Calculated properties

r²SCAN+rVV10 run on demicheleite-(Cl) (bismuth thiochloride), window: 150 450 finished: dominant Raman peak position (150–450 cm⁻¹ window) = 289 cm-1, scattering efficiency S of the strongest band at Raman shifts from 150 to 450 cm⁻¹ = 2461.8 10⁻⁹ per cm and steradian, differential Raman cross-section per unit volume summed over all non-LO lines between 150 and 450 cm⁻¹ = 5607.2 10⁻⁹ per cm and steradian, contribution of the strongest Raman mode between 150 and 450 cm⁻¹ to the total peak area above 50 cm⁻¹ (without longitudinal optical modes) = 28 %, top vibrational frequency ν_max at q = 0 (no LO–TO correction) = 304 cm-1